HISS gives Ga2MnS2Se2 (P1) a calculated widest gap near the Fermi level of 3.271 eV, a calculated gap between filled and empty levels of 3.271 eV and a largest spin moment on one atom of 4.535 μB.
DFT-r2SCAN gives B substituting for C in V3Al2C (P4132) (12.5% B) a lattice constant a of 6.651 Å, a mean distance from the doped site to its 6 nearest neighbours of 2.140 Å and a change in volume per atom of 0.547 %.